{"compound": "Rb3TaS4", "space_group": "Pnma", "method": "r2SCAN+rVV10", "formation enthalpy [eV/atom]": -1.5}
{"compound": "La2MgNi16", "space_group": "R3m", "method": "DFT (r2SCAN)", "formation enthalpy [eV/atom]": -0.1}
{"compound": "YMn2B2", "space_group": "C2/c", "method": "DFT (r2SCAN)", "formation enthalpy [eV/atom]": -0.3}
{"compound": "Rb2CdSnSe4", "space_group": "I-42m", "method": "r2SCAN+rVV10", "formation enthalpy [eV/atom]": -1.0}
{"compound": "Mg2InTaO6", "space_group": "R3", "method": "DFT (r2SCAN)", "formation enthalpy [eV/atom]": -2.8}
{"compound": "Tl3TiSb3S8", "space_group": "R-3m", "method": "r2SCAN+rVV10", "formation enthalpy [eV/atom]": -0.6}
{"compound": "SrGaNbO5", "space_group": "C2/c", "method": "DFT (r2SCAN)", "formation enthalpy [eV/atom]": -2.8}
{"compound": "LiTiMoO4", "space_group": "Cmcm", "method": "r2SCAN+U", "formation enthalpy [eV/atom]": -2.6}